Calculations on an Al–Y defect pair (Al_Zr–Y_Hf) in HfZrO₄ in Pc (polar orthorhombic phase, Hf and Zr in alternate (001) planes, charge -1, spin 1/2, about C1 symmetry, nucleus: O with 1 Al at 1.92 Å, 1 Zr at 2.40 Å and 1 Y at 2.43 Å, with the most spin) with hybrid DFT (HSE06) (remark: this charge is never the stable one) yield a net p-electron spin within the atom's projector augmented-wave sphere of 0.666 electrons.
Calculations on Te on O's site in monoclinic HfO2 in P21/c (charge +1, spin 1/2, on the O site with 3 Hf at a mean 2.08 Å, about C1 symmetry, nucleus: O with 4 Hf at 2.08 to 2.33 Å, 2.84 Å from the atom with the most spin) with hybrid DFT (HSE06) (remark: this charge is never the stable one) yield a net p-electron spin within the atom's projector augmented-wave sphere of 0.010 electrons.
With hybrid DFT (HSE06), we obtain for an Y–Y defect pair (Y_Al–Y_Al) in alpha-Al₂O₃ (charge +1, spin 1/2, about C1 symmetry, nucleus: O with 2 Al at 1.87 to 1.95 Å and 2 Y at 2.13 to 2.24 Å, 2.23 Å from the atom with the most spin) a net p-electron spin within the atom's projector augmented-wave sphere of 0.252 electrons.
With hybrid DFT (HSE06), we obtain for a vacancy–H defect pair (V_B–Hᵢ) in cubic BN (charge 0, spin 1, about C3v symmetry, nucleus: N with 4 B at 1.56 to 1.58 Å, 2.46 Å from the atom with the most spin, mean of 6 alike) a net p-electron spin within the atom's projector augmented-wave sphere of 0.029 electrons.